{"formula": "p(2×2)-O/Ir(111) (0.25 ML, fcc hollow)", "case": "surface Ir atom (bonded to O and 9 Ir, and to Cl of the adsorbate; 1.2 Å below the adsorbate-free surface's top heavy atom; one of 3 alike) beside reacted ClF3 (split into Cl (on Ir) and 3 × F (on Ir)), surface coverage 0.98 nm⁻²", "xc": "r2SCAN+rVV10", "remark": "other products may be lower", "bond length Ir-O [Å]": 2.04, "shortest bond length Ir-Ir [Å]": 2.63, "longest bond length Ir-Ir [Å]": 2.83, "bond length Ir-Cl (to the adsorbate) [Å]": 2.50}